Computed values

| Compound | Space group | Case | Functional | Remark | Result |
|---|---|---|---|---|---|
| Mo(110), with half a layer of O in threefold hollows (2×1) | - | C atom (bonded to F and 2 C; one of 2 alike) of intact adsorbed hexafluorobutadiene, coverage 0.89 per nm² | r²SCAN on r²SCAN+rVV10 geometries | a bond of the surface opens | ground-state Bader charge of C 0.64 e; Bader atomic charge q(C) in the core-hole final state, hole charge counted -0.48 e; Bader electrons gained by the adsorbate upon core-hole creation (overestimates the charge transfer) 0.68; difference between the highest and lowest initial-state C 1s shifts of like atoms 0.05 eV |
| (110) surface of silicon with every outermost atom terminated by a single hydrogen atom | - | etch step (*Si)(*SiH)2SiH + CF3(g) → (*Si)(*SiH)2Si• + CHF3(g) (CF3• taking H), periodic slab with a lateral area of 1.25 nm² | RPBE//r²SCAN+rVV10 | not checked against measurements | binding energy of the reactant to the surface (negative if bound) 0.10 eV; overall reaction energy (isolated reactants to isolated products) -1.20 eV; relative energy of the adsorbed product state (separated reactants = 0) -1.14 eV; energy required to desorb the volatile reaction product -0.06 eV |
| CoSi₂ (fluorite, C1), Σ11 (113)[11̄0] symmetric tilt GB, Al on Si site | - | A = 0.94 nm² per solute | DFT (r2SCAN) | not checked against measurements; the host has moments that may be an artifact; the fracture surfaces are metastable | change in ideal work of separation per segregant atom, Rice-Wang thermodynamic model, segregant at its most favourable site on either fracture surface (negative if embrittling) 0.20 eV; ΔW_sep (solute at its lowest-energy fracture-surface site) 0.03 J m-2; free-surface segregation energy ΔE_seg^FS in CoSi₂, relative to the solute on a substitutional bulk site, for the most stable site on either fracture surface (negative = segregation favored) -0.44 eV |
| a-SiO₂ surface at a coverage of 4.1 F nm⁻² | - | etch step (*O)2SiF2 + CF4(g) → (*O)SiF3 + *OCF3 (CF4 breaking the Si-O back bond), reacting Si: initial d(Si-F) = 1.56, 1.58 Å, d(Si-O) = 1.60, 1.61 Å, 1.61 Å bond broken, 1.45 nm² supercell | HSE06-D3(BJ)//r²SCAN+rVV10 | not checked against measurements; one patch of a glass that a learned potential made; one site of one small amorphous model; the surface is metastable, as it has a lower form | binding energy of the reactant to the surface (negative if bound) -0.23 eV; ΔE (separated reactants → product) 0.22 eV |
| W(110) (clean surface) | - | reaction [C8H20NSi]* + Hf(NMe2)4 → NMe2* + [C8H20NSi]Hf(NMe2)3* (Hf(NMe2)4 = tetrakis(dimethylamido)hafnium) at a full inhibitor layer of butyl(dimethylamino)dimethylsilane (bound by SiMe2(nBu)(NMe2) → SiC8H20N* + ½ H2; 2.0 per nm²), less one molecule per cell,, lateral cell area: 1.48 nm² | optB88-vdW//r²SCAN+rVV10 | not checked against measurements; an unconfirmed saddle | transition-state level, with the zero of energy at the separated reactants 1.22 eV; reaction barrier from the adsorbed state 2.26 eV |
| gas-phase dissociative electron attachment e⁻ + GaMe3(NMe3) → GaMe2(NMe3)⁻ + CH3 | - | - | r²SCAN-D4//ωB97X-D3(BJ) | not checked against measurements | thermodynamic threshold (T = 0 K) 2.71 eV |
| tetragonal germanium oxide | - | Al_Ge defect, charge 0, spin 1/2, about Cs symmetry, nucleus: O with 1 Al at 1.97 Å and 2 Ge at 1.98 to 2.02 Å, with the most spin | PBEsol on HSE06 geometries | - | isotropic ¹⁷O HFCC -14.0 MHz; ¹⁷O dipolar hyperfine coupling T (A∥ = a_iso + 2T) -48.2 MHz; ¹⁷O C_Q -0.03 MHz; atomic spin population (Voronoi partitioning) 0.324 electrons |
| gaseous NiCl2(OH2) | - | name: aquadichloronickel | binary-encounter-Bethe (BEB) theory on Hartree-Fock orbitals with an ωB97M-V threshold | not checked against measurements; Hartree-Fock's electronic state may differ from DFT's | k_ion (Maxwellian electrons, k_BT = 2 eV) 2.2e-16 m³/s; k_ion (Maxwellian electrons, k_BT = 3 eV) 2e-15 m³/s; k_ion (Maxwellian electrons, k_BT = 5 eV) 1.4e-14 m³/s; k_ion (Maxwellian electrons, k_BT = 10 eV) 7.6e-14 m³/s |
| Si₃N₄ (amorphous, 4.3 NH₂ + 4.3 NH per nm²) | - | O atom (in O2; bonded to O, and to Si of the surface) of reacted O2 (split into O (on N) and O (on Si)), θ = 0.86 nm⁻² | r²SCAN ΔSCF on r²SCAN+rVV10 geometries | not checked against measurements; one small patch, and a learned potential made the glass; the surface is metastable, as it has a lower form; other products may be lower | O 1s initial-state shift vs. O bound to 2 H in H₂O(g) -0.91 eV |
| tetragonal ZrTiAs | No. 139 | cell and coordinates from the r²SCAN meta-GGA | DFT-PBEsol | - | a-axis ρ₀λ figure of merit in the constant-mean-free-path approximation 12.8 ×10⁻¹⁶ Ω m²; resistivity–mean free path product for transport along c, constant-λ approximation 53.0 ×10⁻¹⁶ Ω m²; ρ×λ figure of merit (constant mean free path, from the isotropic average of the conductivity tensor) 17.2 ×10⁻¹⁶ Ω m² |
| layered hexagonal AlN with buckling suppressed by constraint | - | in-plane lattice fixed to that of wurtzite (0001) at -3% biaxial strain | DFT (r2SCAN) | not checked against measurements | cell length a 3.014 Å; lattice parameter c 4.594 Å |
| Br–In pair (neutral atoms, isolated) | - | lowest-lying state found, measured from the free-atom dissociation limit | scalar-relativistic LDA | not checked against measurements | interatomic potential at 0.7 Å 842.2 eV; interatomic potential at 0.8 Å 514.3 eV; interatomic potential at 0.9 Å 313.0 eV; interatomic potential at 1 Å 193.4 eV; interatomic potential at 1.1 Å 122.3 eV; interatomic potential at 1.2 Å 78.68 eV |
| gas-phase ion-pair formation e⁻ + SnEtCl → SnCl⁻ + C2H5⁺ + e⁻ | - | - | PBE0-D3(BJ)//ωB97X-D3(BJ) | not checked against measurements | thermodynamic threshold (T = 0 K) 8.87 eV |
| SiHMe3 adsorbed on 4H-SiC(0001), with one OH on each top Si atom | - | coverage 1.02 per nm², intact | r²SCAN+rVV10 | not checked against measurements; an idealized termination | adsorption energy, defined as E(adsorbate/surface) − E(surface) − E(free adsorbate) -0.34 eV |
| gas-phase reaction [Sc(iBu)3]2 → 2 Sc(iBu)3 | - | - | a collision-limit estimate on PBE0-D3(BJ) | not checked against measurements | common logarithm of an upper bound on the high-pressure-limit rate constant in s⁻¹ at 200 °C 0.1; common logarithm of an upper bound on the high-pressure-limit rate constant in s⁻¹ at 300 °C 3.8; common logarithm of an upper bound on the high-pressure-limit rate constant in s⁻¹ at 400 °C 6.5 |
| gas-phase abstraction Mo((CH3)3CN)2(N(CH3)2)2 + H → Mo(CH3C(CH2)(CH3)N)((CH3)3CN)(N(CH3)2)2 + H2 | - | - | ωB97M-V//ωB97X-D3(BJ) | this method missed its lab check on transition metals' reaction enthalpies; a species has a lower, rearranged form | 298 K reaction enthalpy -1.0 kJ/mol; ΔG_rxn (100 °C, 1 bar) -12.3 kJ/mol; ΔG_rxn (200 °C, 1 bar) -15.7 kJ/mol; ΔG_rxn (300 °C, 1 bar) -19.2 kJ/mol; ΔG_rxn (400 °C, 1 bar) -22.8 kJ/mol |